{"formula": "Co2Ag3Cu2", "sg": "Cm", "xc": "r2SCAN meta-GGA", "density of states within about 0.4 eV of the Fermi energy [states/eV per atom]": 0.532, "spin polarization ratio near the Fermi energy [%]": -50.84, "maximum local spin moment [Bohr magnetons]": 2.004}